Compound, Space group, System, Method, Result
Na₂CdSnS₄, "I-4, #82", -, HSEsol, computed E_gap 3.00 eV
La₄Al₃O₁₀, "I4/mmm, #139", "wavelength: 555, thickness: 200", "PBEsol, for the best-conducting or the mean polarisation", photon energy at which the interband ε2 reaches 1 for the best-conducting or the mean polarization 0.61 eV